Calculations on hafnium nickel sulfide (HfNi4S4) (I-42m, no. 121) (+1% isotropic strain within the (110) plane) with PET-MAD-S 1.6 (machine-learned potential) yield a volume of 16.5 Å³ per atom.
Calculations on cesium potassium rhodium fluoride (Cs2KRhF6) (Fm-3m, no. 225) with SG4 yield a volume of 18.7 Å³ per atom.